First-principles data

formula; space group; case; functional; remark; solute-vacancy binding energy (positive if they attract) [eV]
HfB2; #191; lithium diffusing by the vacancy mechanism, Hf-site substitutional–vacancy pair, vacancy also on the Hf site; r2SCAN; "not checked against measurements; may not be converged with the cell's size"; -0.59
TiSi2; #70; yttrium diffusing by the vacancy mechanism, occupying the Ti lattice site, associated with a missing Ti atom, lattice constants in the order c > b > a; r2SCAN; not checked against measurements; 0.23
V2AlC; #194; germanium diffusing by the vacancy mechanism, Al-site substitutional–vacancy pair, vacancy also on the Al site; RPBE on r2SCAN geometries; not checked against measurements; 0.24
Ti2CN; #141; gold diffusing by the vacancy mechanism, ordered-alloy cell, substitutional defect at Ti as a complex with a Ti monovacancy; RPBE on r2SCAN geometries; "not checked against measurements; the host rearranges differently round the pair and the lone vacancy"; 0.79
TaB2; #191; yttrium diffusing by the vacancy mechanism, Ta-site substitutional–vacancy pair, vacancy also on the Ta site; PBEsol on r2SCAN geometries; not checked against measurements; 0.00
RuSi; #221; cobalt diffusing by the vacancy mechanism, Ru-site substitutional–vacancy pair, vacancy also on the Ru site; PBEsol on r2SCAN geometries; not checked against measurements; 0.23
ZrB2; #191; indium diffusing by the vacancy mechanism, Zr-site substitutional–vacancy pair, vacancy also on the Zr site; RPBE on r2SCAN geometries; "not checked against measurements; may not be converged with the cell's size"; 0.15
Ta2C; #164; rhenium diffusing by the vacancy mechanism, Ta-site substitutional–vacancy pair, vacancy also on the Ta site; r2SCAN; "not checked against measurements; a structure wasn't relaxed in its final electronic state"; 0.30
Ti2N; P42/mnm; Cd migration by the vacancy mechanism, on Ti's site, paired with a vacancy of Ti; RPBE on r2SCAN geometries; "not checked against measurements; the host rearranges differently round the pair and the lone vacancy"; 1.06
Ru2Al3; I4/mmm; K migration by the vacancy mechanism, on Ru's site, paired with a vacancy of Ru; RPBE on r2SCAN geometries; "not checked against measurements; may not be converged with the cell's size"; 1.92
Pd2Si; P-62m; Mo migration by the vacancy mechanism, on Pd's site, paired with a vacancy of Pd; optB86b-vdW on r2SCAN geometries; not checked against measurements; 0.24
NiAl; #221; lanthanum diffusing by the vacancy mechanism, Ni-site substitutional–vacancy pair, vacancy also on the Ni site; PBEsol on r2SCAN geometries; "not checked against measurements; may not be converged with the cell's size; the host rearranges differently round the pair and the lone vacancy; in the lowest pair an atom of Al has filled the Ni vacancy and left its own site empty"; 1.10
Mo3Al; #223; zinc diffusing by the vacancy mechanism, Mo-site substitutional–vacancy pair, vacancy also on the Mo site; optB86b-vdW on r2SCAN geometries; not checked against measurements; 0.88
ScAl; #221; gold diffusing by the vacancy mechanism, Al-site substitutional–vacancy pair, vacancy also on the Al site; r2SCAN; not checked against measurements; 0.20